Task: estimate the HSE06 on r2SCAN geometries result for W-doped α-Ga2O3 (R-3c) with 3.12% of the Ga sites substituted (1.3×10²¹ cm⁻³) (neutral dopants repeated periodically, r2SCAN lattice constants of the undoped host, site symmetry 3, SOC neglected) (remark: not checked against measurements).
Answer: calculated host bandgap before doping 4.616 eV

Q: What does TASK on r2SCAN geometries give for Mo-doped α-Ga2O3 (R-3c) with 6.25% of the Ga sites substituted (2.6×10²¹ cm⁻³) (neutral dopants in a periodic supercell, undoped r2SCAN lattice parameters, without SOC) (remark: not checked against measurements)?
A: The calculated host bandgap before doping is 4.581 eV.

Task: estimate the TASK on r2SCAN geometries result for wurtzite CdS (P63mc) with In on 2.78% of the Cd sites (5.5×10²⁰ cm⁻³) (periodic array of neutral dopants, at the undoped r2SCAN+rVV10 lattice, no spin-orbit coupling) (remark: not checked against measurements).
Answer: calculated host bandgap before doping 2.785 eV